A Ga atom (bonded to 5 O; 3.29 Å from the defect) at interstitial H (charge +1; as a hydroxyl; nearest metals Zn at 2.2 Å, Zn at 2.4 Å, Zn at 2.7 Å, In at 2.7 Å and In at 2.9 Å) in amorphous InGaZnO4 was studied in LAK on r2SCAN geometries (remark: such values missed their lab check; a learned potential made the glass), where its quadrupole coupling C_Q of ⁷¹Ga equals 13.9 MHz.